{"formula": "CuAl4", "sg": "C2/m", "xc": "PBE", "volume [Å³ per atom]": 15}
{"formula": "Ca2AsCl", "sg": "P3m1", "case": "point defect Cu(Ca) (6-fold site), +1.5% biaxial strain in the (0001) plane (indexed on the ordered cell), 1 in 18", "xc": "HSE06", "remark": "doubtful", "net μ_spin per cell [μ_B]": 1}
{"formula": "BC8 elemental silicon", "case": "(001) surface, H-terminated 10.0 Å slab", "xc": "PBE", "surface energy γ relative to the bulk crystal and gas-phase H2 [J/m²]": 0.069}
{"formula": "ScAl5N6", "sg": "R32", "case": "point defect C(N) (site 2 of 3), C doping level: 8.33%", "xc": "PBE", "cell length a [angstrom]": 5.887, "lattice constant c [angstrom]": 12.84, "mean dopant–neighbour distance over the 5 closest atoms [angstrom]": 2.066, "lattice volume change on a per-atom basis [%]": 1.427}